DFT results

At the r²SCAN+rVV10 with HSE06 band edges level, cubic CeO2(111)/rhombohedral MgAl2Se4(0001) shows a valence band discontinuity ΔEv (positive if higher in CeO2) of -1.26 eV and a conduction band discontinuity ΔEc (positive if higher in CeO2) of 0.256 eV. According to r²SCAN+rVV10 with HSE06 band edges, defect chalcopyrite ZnIn2Te4(100)/zinc-blende AlSb(100) has a valence band discontinuity ΔEv (positive if higher in ZnIn2Te4) of -0.0381 eV and a conduction band discontinuity ΔEc (positive if higher in ZnIn2Te4) of -0.146 eV. At the r²SCAN+rVV10 with HSE06 band edges level, orthorhombic InBr(010)/cubic Ge(100) shows a valence band discontinuity ΔEv (positive if higher in InBr) of -0.531 eV and a conduction band discontinuity ΔEc (positive if higher in InBr) of 0.104 eV. At the r²SCAN+rVV10 with HSE06 band edges level, TiO2(100) [P42/mnm]/orthorhombic GeSe(100) shows a valence band discontinuity ΔEv (positive if higher in TiO2) of -2.74 eV and a conduction band discontinuity ΔEc (positive if higher in TiO2) of -0.700 eV. At the r²SCAN+rVV10 with HSE06 band edges level, tetragonal Cu2WS4(001)/cubic GaAs(100) shows a valence band discontinuity ΔEv (positive if higher in Cu2WS4) of -1.81 eV and a conduction band discontinuity ΔEc (positive if higher in Cu2WS4) of -0.814 eV. At the r²SCAN+rVV10 with HSE06 band edges level, cubic CeO2(111)/orthorhombic Ag3PSe4(010) shows a valence band discontinuity ΔEv (positive if higher in CeO2) of -1.94 eV and a conduction band discontinuity ΔEc (positive if higher in CeO2) of 0.211 eV. According to r²SCAN+rVV10 with HSE06 band edges, rhombohedral RbSmO2(0001)/hexagonal GaN(10-10) (remark: 4f levels left out) has a valence band discontinuity ΔEv (positive if higher in RbSmO2) of 2.32 eV and a conduction band discontinuity ΔEc (positive if higher in RbSmO2) of 4.01 eV. According to r²SCAN+rVV10 with HSE06 band edges, rhombohedral KSmS2(0001)/cubic InP(111)A, fit 3 (remark: 4f levels left out) has a valence band discontinuity ΔEv (positive if higher in KSmS2) of -1.67 eV and a conduction band discontinuity ΔEc (positive if higher in KSmS2) of 0.0394 eV. According to r²SCAN+rVV10 with HSE06 band edges, β-KBiS2(10-14)/rhombohedral GeTe(11-20), fit 2 has a valence band discontinuity ΔEv (positive if higher in KBiS2) of -1.21 eV and a conduction band discontinuity ΔEc (positive if higher in KBiS2) of -0.219 eV. At the r²SCAN+rVV10 with HSE06 band edges level, cubic SrTiO3(110)/cubic BAs(110) shows a valence band discontinuity ΔEv (positive if higher in SrTiO3) of -2.67 eV and a conduction band discontinuity ΔEc (positive if higher in SrTiO3) of -1.09 eV. According to r²SCAN+rVV10 with HSE06 band edges, hexagonal LaBr3(10-11)/rock-salt MgO(100) has a valence band discontinuity ΔEv (positive if higher in LaBr3) of -1.33 eV and a conduction band discontinuity ΔEc (positive if higher in LaBr3) of -3.62 eV. According to r²SCAN+rVV10 with HSE06 band edges, trigonal La2O2S(0001)/paraelectric BaAl2O4(10-10), fit 2 has a valence band discontinuity ΔEv (positive if higher in La2O2S) of 0.783 eV and a conduction band discontinuity ΔEc (positive if higher in La2O2S) of -0.769 eV. At the r²SCAN+rVV10 with HSE06 band edges level, orthorhombic TlI(010)/cubic Ge(111) shows a valence band discontinuity ΔEv (positive if higher in TlI) of -1.42 eV and a conduction band discontinuity ΔEc (positive if higher in TlI) of 0.162 eV. According to r²SCAN+rVV10 with HSE06 band edges, R-3m NaHF2(01-12) on Pm-3m BaSnO3(110) has a valence band discontinuity ΔEv (positive if higher in NaHF2) of -3.59 eV and a conduction band discontinuity ΔEc (positive if higher in NaHF2) of 3.24 eV. At the r²SCAN+rVV10 with HSE06 band edges level, SiC(100) [F-43m]/cubic Ca3BiN(100) shows a valence band discontinuity ΔEv (positive if higher in SiC) of -1.44 eV and a conduction band discontinuity ΔEc (positive if higher in SiC) of 0.0728 eV. At the r²SCAN+rVV10 with HSE06 band edges level, cubic Li2S(111)/rhombohedral Al2O3(0001) shows a valence band discontinuity ΔEv (positive if higher in Li2S) of 1.54 eV and a conduction band discontinuity ΔEc (positive if higher in Li2S) of -2.33 eV. At the r²SCAN+rVV10 with HSE06 band edges level, F-43m ZnSe(110) on I-42d AgInS2(110) shows a valence band discontinuity ΔEv (positive if higher in ZnSe) of 0.0814 eV and a conduction band discontinuity ΔEc (positive if higher in ZnSe) of 0.969 eV. According to r²SCAN+rVV10 with HSE06 band edges, orthorhombic MoO3(100)/c-BN(110) has a valence band discontinuity ΔEv (positive if higher in MoO3) of -1.77 eV and a conduction band discontinuity ΔEc (positive if higher in MoO3) of -4.36 eV. According to r²SCAN+rVV10 with HSE06 band edges, rhombohedral Al2O3(0001)/trigonal CaCd2Sb2(0001) has a valence band discontinuity ΔEv (positive if higher in Al2O3) of -3.61 eV and a conduction band discontinuity ΔEc (positive if higher in Al2O3) of 4.01 eV. According to r²SCAN+rVV10 with HSE06 band edges, orthorhombic ZrGeTe4(010)/stannite Ag2ZnSnS4(001) has a valence band discontinuity ΔEv (positive if higher in ZrGeTe4) of 0.571 eV and a conduction band discontinuity ΔEc (positive if higher in ZrGeTe4) of -0.116 eV. According to r²SCAN+rVV10 with HSE06 band edges, tetragonal PtS(100)/hexagonal MoTe2(0001) has a valence band discontinuity ΔEv (positive if higher in PtS) of 0.516 eV and a conduction band discontinuity ΔEc (positive if higher in PtS) of 0.874 eV. At the r²SCAN+rVV10 with HSE06 band edges level, tetragonal CuGaS2(101)/monoclinic In2Ge2O7(010) shows a valence band discontinuity ΔEv (positive if higher in CuGaS2) of 2.38 eV and a conduction band discontinuity ΔEc (positive if higher in CuGaS2) of 0.688 eV. At the r²SCAN+rVV10 with HSE06 band edges level, I4/mmm Sr4P2O(001) on P2/c InNbO4(11-1) shows a valence band discontinuity ΔEv (positive if higher in Sr4P2O) of 2.67 eV and a conduction band discontinuity ΔEc (positive if higher in Sr4P2O) of -0.296 eV. At the r²SCAN+rVV10 with HSE06 band edges level, tetragonal CaO2(001)/tetragonal InGaAs2(100) [zincblende (110)], fit 2 shows a valence band discontinuity ΔEv (positive if higher in CaO2) of -1.73 eV and a conduction band discontinuity ΔEc (positive if higher in CaO2) of 2.82 eV.